Calculated properties

amorphous Ga-Zn-O with Ga:Zn = 1:5, Zn atom (bonded to 4 O at 1.92 to 1.98 Å), defect-free quenched configuration #4
functional: LAK on r2SCAN geometries
remark: such values missed their lab check; a learned potential made the glass
⁶⁷Zn quadrupole coupling constant (C_Q): -8.6 MHz

amorphous Ga-Zn-O with Ga:Zn = 1:2, Zn atom (bonded to 4 O; 1.65 Å from the defect) at an O vacancy (charge +2; the missing O was bonded to 1 Ga and 2 Zn; nearest metals Zn at 1.7 Å, Ga at 2.6 Å, Zn at 3.1 Å, Zn at 3.2 Å and Ga at 3.3 Å)
functional: HSE06 on r2SCAN geometries
remark: such values missed their lab check; a learned potential made the glass
⁶⁷Zn quadrupole coupling constant (C_Q): -30.4 MHz